DFT results

Task: estimate the PBEsol result for a (11-20)-oriented surface of rhombohedral Zr2NC (R-3m) (9.8 Å thick layer).
Answer: density of states N(E) averaged over approximately EF ± 0.2 eV 0.397 states/eV per atom